Simulation summary

* Ba3GeO (space group Pm-3m, no. 221): PBEsol formation energy -1.38 eV/atom
* CaCdMo2O8 (space group I-4): SCAN (remark: doubtful: it includes the strain energy of another functional's geometry) formation energy -2.40 eV/atom
* BaScAgTe3 (space group Cmcm, no. 63): PET-OMAD-S (machine-learned potential) formation energy -1.14 eV/atom
* Ta4VTi5 (space group P4/mmm, no. 123): HSE06 (remark: doubtful: it includes the strain energy of another functional's geometry) formation energy 0.18 eV/atom